Calculations on an O vacancy with added H (charge 0; spin moment 1 μB; 0.7 Å into the orthorhombic Hf0.5Zr0.5O2 from the interface; nearest its centre are H at 0.0 Å, Hf at 2.0 Å and Zr at 2.0 Å) in a stack of amorphous SiO₂ with an orthorhombic Hf₀.₅Zr₀.₅O₂(100) overlayer with PBEsol on HSE06 geometries (remark: atoms' shifts narrowly missed their lab check; one small model of the interface; the alloy is an ordered stand-in) yield an initial-state Hf 4f binding-energy shift caused by the defect (one atom 3.1 Å from the defect's centre) of 0.01 eV and an initial-state O 1s binding-energy shift caused by the defect (one atom 3.2 Å from the defect's centre) of 0.17 eV.